## Re2Al (#139), Re lattice sites left vacant at random, c = 6.2/100 per lattice site, or 9% relative to Re sites only
DFT-PBEsol results
mass density: 14.6 g cm⁻³
(V − V_perfect)/V_perfect at equal number of lattice sites (uncertainty ≥ 0.5 pp): -1.8 %

## Ru(0001)-(2×2) with 0.25 ML of O in hcp sites, O atom (bonded to H and C; donating an H bond to O) of intact adsorbed CF3COOH, areal coverage of 0.99 per square nanometer
RPBE ΔSCF on r2SCAN+rVV10 geometries results
remark: not checked against measurements
oxygen 1s binding energy plus the work function of the adsorbate-free surface, relative to the 1s binding energy of oxygen bonded to hydrogen and carbon in CF3COOH vapor: -2.98 eV

## α-Al2O3 (0001) (hydroxylated, bridging OH: 15.3 nm⁻²), Si atom (in Cl3Si; bonded to 3 Cl, and to O of the surface) of the adsorbed product of the step O-H* + SiCl4 → O-SiCl3* + HCl, areal coverage of 0.73 per square nanometer
HSE06 ΔSCF on r2SCAN+rVV10 geometries results
remark: its lab check passed, but had no case like this; the product may have lower forms
EB(Si 2p3/2) (adsorbate-free surface E_vac = 0, calibrated to one experimental line): 107.83 eV

## amorphous Ga-Zn oxide (Ga:Zn = 2:1), Ga atom (neighbours O at 1.83, 1.87 and 1.94 Å; H at 1.56 Å; nearest metal Zn at 2.85 Å; 1.56 Å from the defect) at an O vacancy holding two H (charge 0; as two H on metals; the missing O was bonded to 3 Ga; nearest metals Ga at 1.6 Å, Ga at 2.2 Å, Ga at 3.1 Å, Zn at 3.2 Å and Ga at 3.3 Å)
r2SCAN ΔSCF results
remark: not checked against measurements; a learned potential made the glass
Ga 2p XPS binding energy shift vs. the mean over Ga atoms in the defect-free film: 0.11 eV

## RuF* + H* → Ru* + HF* on RuAl (100), Al-terminated surface
r2SCAN+rVV10//rev-vdW-DF2 results
remark: this method puts whole depositions too far uphill
reaction energy for separately adsorbed reactants and products: 1.06 eV

## adsorbed OH on Co/Si-terminated CoSi(100)
RPBE//rev-vdW-DF2 results
remark: the same calculation in rev-vdW-DF2 missed its lab check
formation energy relative to H2O(g) and H2(g): -0.54 eV

## bilayer of H-WSTe (S-W-Te from the bottom) on WSe2 sliding from AbA BaB to AbA CbC stacking, stacking order: bottom → top, anions: uppercase, in-plane lattices: strained to match
optB86b-vdW results
remark: not checked against measurements; sensitive to the choice of valence shells
interlayer binding energy (BE) for the stacking sequence AbA BaB: 24.94 meV Å⁻²
activation barrier Ea for lateral sliding from the AbA BaB stacking order: 20.67 meV per unit cell
area-normalized sliding barrier from the AbA BaB state: 2.166 meV Å⁻²
activation barrier Ea along the sliding path from AbA CbC stacking: 8.36 meV per unit cell
maximum interlayer shear stress for sliding out of AbA BaB stacking: 488 MPa

## dissociative electron attachment to gas-phase SnF2Cl2 yielding SnF2Cl⁻ + Cl
CCSD(T)//ωB97X-D3(BJ) results
remark: not checked against measurements
0 K thermochemical threshold energy: -0.54 eV

## a free-standing (0001) film of 5 cation layers cut from wurtzite (P63mc) GaN, bare
r2SCAN+rVV10 results
remark: not checked against measurements; it may have no barrier to the lower form; only metastable
average M–N_3c bond length on the negative polar face: 1.87 Å
mean atoms-in-molecules (AIM) charge per N atom bonded to 3 cations at the negative (P−) polar face: -1.41 e

## bixbyite Y2O3, substitutional Ce on the Y site (CeY), substitutional site 8a, coordination number 6 with O ligands, mean bond length at the site 2.28 Å
DFT-HSE06 results
remark: not checked against measurements
300 K emission peak width (FWHM) for capture of a VBM hole by the 0 charge state: 0.71 eV

## reaction Al(N(CH3)2)2(CH3)* → Al(N(CH3)2)2* + CH3* on Al-terminated Al3Ti(110)
harmonic transition-state theory on r2SCAN+rVV10//rev-vdW-DF2 results
remark: the same calculation in rev-vdW-DF2 missed its lab check on barriers
log10 k_fwd (s⁻¹) at 200 °C: 6.3
log10 k_fwd (s⁻¹) at 300 °C: 7.6
log10 k_fwd (s⁻¹) at 400 °C: 8.5
log10 kb (s⁻¹ per site, unit coverages) at 300 °C: 9.4
reactive sticking coefficient at 300 °C (log10): 0.0

## P in place of one Si atom 0.3 Å below the Si-terminated C49-TiSi2(021) surface, axes a < c < b
r2SCAN+rVV10 on rescaled rev-vdW-DF2 geometries results
remark: the same calculation in rev-vdW-DF2 missed its lab check on pure metals; the real surface would probably be partly covered by its own adatoms
substitution energy E_sub with PH3 gas minus 3/2 H2 as the P reservoir and solid Si as the Si reservoir: -1.17 eV
segregation energy relative to the equivalent site 5.1 Å below the surface (negative if this site is favored): -0.89 eV

## zinc-blende boron nitride, substitutional Zn on the B site, charge +1, 2 unpaired electrons, no free-carrier scattering, 1e20 defects/cm³
HSE06 (partly with r2SCAN force constants) + T-matrix and Boltzmann transport results
remark: the same calculation in r2SCAN missed its lab check on dopants that give free carriers; the defect's scattering is probably a little low; leaves out scattering by the defect's spin or reorientation; rough, as its spin state depends on the k-points
mean phonon relaxation rate due to defect scattering at 3 THz: 1.1 ns⁻¹
mean phonon relaxation rate due to defect scattering at 4 THz: 5.5 ns⁻¹
mean phonon relaxation rate due to defect scattering at 6 THz: 430 ns⁻¹
mean phonon relaxation rate due to defect scattering at 8 THz: 190 ns⁻¹
mean phonon relaxation rate due to defect scattering at 12 THz: 130 ns⁻¹
mean phonon relaxation rate due to defect scattering at 16 THz: 120 ns⁻¹

## a-GaZnO (Ga:Zn = 1:1), O atom (bonded to 1 Ga and 3 Zn; 2.82 Å from the defect) at an O vacancy holding one H (charge -1; as H on metal; the missing O was bonded to 2 Ga and 2 Zn; nearest metals Ga at 1.5 Å, Ga at 1.6 Å, Zn at 1.9 Å, Zn at 2.4 Å and Zn at 2.9 Å)
DFT-r2SCAN results
remark: not checked against measurements; a learned potential made the glass; metals trap two of the electrons, and in HSE06 such forms are almost never as stable as charge +1; without the cell's charged background, about 0.2 eV higher per unit of positive charge; with the core hole its sign may differ
initial-state O 1s core-level binding energy shift relative to the O average in the defect-free film: 0.08 eV
O 1s binding energy shift without final-state effects, relative to the same atom in the absence of the defect: -0.12 eV

## substrate-free ZrO2 film 5 cation layers thick, cut parallel to the (111) plane of the cubic Fm-3m crystal, at -3% biaxial strain, bare, held to its symmetry
r2SCAN+rVV10 results
remark: not checked against measurements; keeps its phase only while its symmetry is held
average surface M–O_3c bond length: 2.18 Å
mean net Bader charge of surface O coordinated to 3 metal atoms: -1.34 e
average surface M–O_4c bond length: 2.17 Å
mean net Bader charge of surface O coordinated to 4 metal atoms: -1.35 e

## amorphous SiO2 surface with an OH density of 4.1 nm⁻², reaction [C11H19O2]* + HfCp(NMe2)3 → NMe2* + [C11H19O2]Hf(C5H5)(NMe2)2 (HfCp(NMe2)3 = (cyclopentadienyl)tris(dimethylamido)hafnium) at a full inhibitor layer of 2,2,6,6-tetramethyl-3,5-heptanedione (enol) (bound by Hthd + OH* → C11H19O2* + H2O; 1.4 per nm²), 1.45 nm² supercell, gas pressure 10 Pa
transition-state theory on rev-vdW-DF2//r2SCAN+rVV10 results
remark: not checked against measurements; from a constrained structure, not a true saddle; one patch of a glass that a learned potential made; the final products' energy is unknown; the reference layer relaxed to a lower form; the slab has a lower form; with estimated vibrations
common logarithm of the net per-site reaction rate in s⁻¹ at 150 °C, competition from other reactions ignored: -49.5
common logarithm of the net per-site reaction rate in s⁻¹ at 250 °C, competition from other reactions ignored: -41.1
common logarithm of the net per-site reaction rate in s⁻¹ at 350 °C, competition from other reactions ignored: -35.4

## gas-phase dissociative electron attachment e⁻ + (SiMeCl2)2 → CH3SiClSiCl2CH3⁻ + Cl, parent molecule: 1,1,2,2-tetrachloro-1,2-dimethyldisilane
PBE0-D3(BJ)//ωB97X-D3(BJ) results
remark: not checked against measurements
0 K thermochemical threshold energy: 2.44 eV

## a shorted capacitor of polar (Pca21) Hf0.5Zr0.5O2 (001) between Mo(111) electrodes, 8 cation planes thick, ordered alloy, bcc Mo strained to fit the film, abrupt single-domain model, polarization counted from cubic fluorite, planes counted from the interface that the polarization points away from
r2SCAN+rVV10 results
remark: not checked against measurements; the electrode is strained by up to 6.3%; an electrode reconstructed
plane-resolved DOS at E = EF in cation plane no. 7: 0.0096 per eV per cation
plane-resolved DOS at E = EF in cation plane no. 8: 0.19 per eV per cation

## gas-phase reaction SbF3 + NH3 → SbF2(NH2) + HF
transition-state theory on PBE0-D3(BJ) results
remark: not checked against measurements; the saddle lies below the separated products; the barrier from the reactants' complex may be much higher
log10(k′/s⁻¹), with k′ the pseudo-first-order rate constant at 100 Pa co-reactant and 200 °C: 0.3
log10(k′/s⁻¹), with k′ the pseudo-first-order rate constant at 100 Pa co-reactant and 300 °C: 0.7
log10(k′/s⁻¹), with k′ the pseudo-first-order rate constant at 100 Pa co-reactant and 400 °C: 1.1

## aqueous C4H6O4, singlet, protonated at carboxyl O ×2; ligand, in any protonation state: succinate
ωB97M-V/SMD//B3LYP-D4 with 12 explicit outer waters results
mean net charge of the outer water shell from IAO population analysis: 0.07 e

## InGaZnO4 (amorphous), Ga atom (bonded to 4 O; 3.25 Å from the defect) at interstitial H (charge -1; as H on metal; nearest metals Ga at 1.6 Å, Zn at 1.8 Å, Ga at 2.9 Å, In at 3.0 Å and Ga at 3.2 Å)
HSE06 on r2SCAN geometries results
remark: such values missed their lab check; a learned potential made the glass; usually not the lowest form at this charge
gallium-71 quadrupolar coupling C_Q: 15.2 MHz

## gas-phase dissociation RhCp(C4H6)⁺ → RhCp + 1,3-C4H6⁺, ligand: butadiene
ωB97M-V//ωB97X-D3(BJ) results
remark: not checked against measurements
ΔE_diss(0 K): 5.03 eV

## gaseous butylamine (BuNH2), N atom (bonded to 2 H and C), isolated-molecule calculation
r2SCAN ΔSCF on r2SCAN+rVV10 geometries results
binding energy Eb of the nitrogen 1s level with respect to the vacuum level on a scale anchored to one measured peak: 404.75 eV
N 1s XPS peak shift in binding energy, referenced to N with 3 bonded H neighbours in NH3 vapour: -0.77 eV
ΔBE_initial(N 1s) vs. N bonded to 3 H in NH3(g): -0.02 eV
core-hole screening part of the N 1s CLS relative to N coordinated to 3 H in an isolated NH3 molecule: -0.75 eV

## Heusler ScAg2In, r²SCAN geometry
r2SCAN + Boltzmann transport with a constant mean free path results
remark: not checked against measurements
orbital contribution to the transverse MR ratio (3-axis avg., B·λ = 100 T·nm): 1.4 %
orbital contribution to the transverse MR ratio (3-axis avg., B·λ = 1000 T·nm): 49 %
longitudinal orbital MR ratio [ρ(B) − ρ(0)]/ρ(0) at Bℓ = 100 T nm, three-axis mean: 0.83 %
longitudinal orbital MR ratio [ρ(B) − ρ(0)]/ρ(0) at Bℓ = 1000 T nm, three-axis mean: 13 %

## a-InGaZnO (In:Ga:Zn = 1:3:2), Ga atom (bonded to 4 O; to 5 O without the defect; 3.61 Å from the defect) at an O vacancy holding two H (charge 0; as two H on metals; the missing O was bonded to 2 In, 1 Ga and 1 Zn; nearest metals In at 1.6 Å, Ga at 1.8 Å, Zn at 2.7 Å, In at 3.3 Å and Ga at 3.8 Å)
DFT-r2SCAN results
remark: such values missed their lab check; a learned potential made the glass; the structure isn't a minimum in HSE06; includes a lasting rearrangement of the glass
gallium-71 quadrupolar coupling C_Q: -14.5 MHz
asymmetry parameter of the nuclear quadrupole interaction: 0.88

## bixbyite In2O3, substitutional Mg on the In site (MgIn), charge 0, spin 1/2, on the In site with 6 O at a mean 2.19 Å, about C2 symmetry, nucleus: In with 6 O at 2.12 to 2.24 Å, 4.99 Å from the atom with the most spin, mean of 2 alike
DFT-HSE06 results
remark: a lower, rearranged state exists; the isotropic part lacks core polarization
¹¹⁵In isotropic hyperfine constant: -12.8 MHz
¹¹⁵In dipolar hyperfine coupling T (A∥ = A_iso + 2T): 0.47 MHz

## 3C-SiC (F-43m), B on Si's site next to a vacancy of C, in its lowest form at each charge
DFT-HSE06 results
remark: not checked against measurements
lowest of the three principal elastic dipole components, charge +1, Fermi level pinned to the VBM (positive = lattice dilation): -15.8 eV
middle eigenvalue of the elastic dipole tensor, charge state +1, EF at the valence band maximum (positive for lattice expansion): -15.8 eV
largest principal value of the elastic dipole tensor in charge state +1 with the Fermi level at the VBM (positive for lattice expansion): 1.6 eV

## the gas-phase dissociation CoBr(CO)3⁺ → Co(CO)3 + Br⁺
ωB97M-V//ωB97X-D3(BJ) results
remark: not checked against measurements; a ground state's spin is unsure
ΔE_diss(0 K): 6.36 eV

## gaseous Mo(SiHCl2)Cl3
PBE0-D3(BJ)//ωB97X-D3(BJ) results
remark: the singlet is spin-contaminated, so the true gap may be twice this
energy of the singlet state with respect to the triplet state: 34.9 kJ/mol

## reaction Mo(C6H6)* → Mo(cyclo[CCHCHCHCHCH])* + H* on Si-terminated hexagonal MoSi2(10-11)
optB88-vdW//rev-vdW-DF2 results
remark: the same calculation in rev-vdW-DF2 missed its lab check
forward barrier Ea,fwd, referenced to the adsorbed reactant: 2.06 eV

## Ta(NH)Cl2* dissociation into TaCl2* + NH* on the nitrogen-terminated (10-11) surface of ε-TaN
harmonic transition-state theory on optB88-vdW//rev-vdW-DF2 results
remark: the same calculation in rev-vdW-DF2 missed its lab check on barriers; the saddle has no imaginary mode on a rigid slab; the barrier may be far too high, as the path may not begin at the reactant's lowest pose
log10 k_fwd (s⁻¹) at 200 °C: 2.3
log10 k_fwd (s⁻¹) at 300 °C: 4.1
log10 k_fwd (s⁻¹) at 400 °C: 5.4
log10 kb (s⁻¹ per site, unit coverages) at 300 °C: 8.0

## amorphous Si3N4, surface groups: 4.3 NH2/nm² + 4.3 NH/nm², tetrakis(dimethylamido)hafnium adsorbed on a full inhibitor layer of hexafluoroacetylacetone (enol) (bound by Hhfac + NH2* → C5HO2F6* + NH3; 1.7 per nm²), cell footprint 1.16 nm²
transition-state theory on r2SCAN+rVV10 results
remark: not checked against measurements; one patch of a glass that a learned potential made; the slab has a lower form; with estimated vibrations
Arrhenius E_des for intact molecular desorption at 250 °C: 0.64 eV
log10 of the pre-exponential factor for molecular desorption in s⁻¹ at 250 °C: 19.1
decadic logarithm of the molecular desorption rate constant in s⁻¹ at 150 °C: 11.4
decadic logarithm of the molecular desorption rate constant in s⁻¹ at 250 °C: 12.9